MACE-MPA-0+D3(BJ) (machine-learned potential) predicts that a 2D sheet of Janus SnSSe (P3m1, trigonal) (layer number N = 1) has a cleavage energy of 0.36 J m⁻².